Simulation summary

| Crystal | Space group | System | Functional | Remark | Surface formation energy [J m-2] | experiment |
|---|---|---|---|---|---|---|
| Sb2Br5Cl | P1 | (001) surface | r2SCAN+rVV10 | - | 0.12 | - |
| PtPdS2 | P42/m | (101) facet | r2SCAN meta-GGA | - | 1.06 | - |
| PdYSi2 | Cmcm | (170) facet | r2SCAN+rVV10 | - | 1.48 | - |
| HfTa8Pt8AuAl9 | P31m | (2-1-11) surface | r2SCAN meta-GGA | may be polar | 2.08 | - |
| MgI2 | P42/mnm | (101) facet | r2SCAN meta-GGA | - | 0.08 | - |
| 2H-Ag | - | (10-10) facet | r2SCAN meta-GGA | - | 0.95 | Ag (Fm-3m): mean surface energy = 1.14 J/m² (crystal-vapour) |
| MgGeP2 | I-42d | (102) facet | r2SCAN meta-GGA | - | 0.84 | - |
| Mo2SiAs | P-6m2 | (20-21) facet | DFT (PBEsol) | - | 2.31 | - |
| Si11As4 | C2/m | (001) facet | r2SCAN meta-GGA | may be polar | 0.98 | - |
| AlInZnGeSb4 | I-4 | (312) facet | r2SCAN meta-GGA | may be polar | 0.64 | - |
| SnGeS2 | Pmc21 | (001) facet | r2SCAN+rVV10 | - | 0.29 | - |
| AuTlS | Cmce | (001) facet | r2SCAN meta-GGA | - | 0.10 | - |
| Zn3CdSe4 | Pmn21 | (010) facet | r2SCAN+rVV10 | - | 0.48 | - |
| NiAs-type MgTe | P63/mmc | (11-24) facet | r2SCAN+rVV10 | - | 0.54 | - |
| Cs3Bi2V2O12As | C2/c | (110) facet | DFT (PBEsol) | - | 0.32 | - |
| Al3AsSe3 | R3m | (20-25) surface | r2SCAN+rVV10 | - | 0.78 | - |
| Ba2Ge | Fm-3m | (111) facet | r2SCAN meta-GGA | - | 0.34 | - |
| InAuTi | F-43m | (100) facet | r2SCAN meta-GGA | - | 1.66 | - |
| Sm2SbSi6N11 | P4bm | (001) surface | r2SCAN meta-GGA | - | 1.44 | - |
| Au3AsS3 | R3c | (13-41) facet | r2SCAN+rVV10 | may be polar | 0.53 | - |
| ZnHgMg2Se4 | I-42m | (001) facet | r2SCAN+rVV10 | - | 0.67 | - |
| AlY2LiB8 | Amm2 | (131) facet | r2SCAN meta-GGA | - | 2.01 | - |
| AgKTe | P63/mmc | (10-10) facet | r2SCAN+rVV10 | - | 0.50 | - |
| ZrY2N3 | P-3m1 | (01-12) facet | r2SCAN meta-GGA | - | 1.27 | - |
| spinel In2MnO4 | - | (210) facet | r2SCAN+U | - | 1.40 | - |
| ScNb13N | P4/mmm | (111) surface | r2SCAN meta-GGA | - | 2.23 | - |
| AgAlAsO4F | Pnna | (210) facet | r2SCAN+rVV10 | perhaps lowered by a distortion | 1.01 | - |
| TlSmW2O8 | C2/c | (31-1) surface | r2SCAN+rVV10 | - | 0.97 | - |
| Pd2Cu2H3 | Cmmm | (110) surface | DFT (PBEsol) | - | 0.57 | - |
| HfTa2N | P4/nmm | (001) surface | r2SCAN meta-GGA | - | 2.01 | - |
| Cu2BiBS4 | P3121 | (10-11) facet | r2SCAN meta-GGA | - | 0.32 | - |
| In4AsP3 | I-42m | (104) facet | r2SCAN+rVV10 | - | 0.80 | - |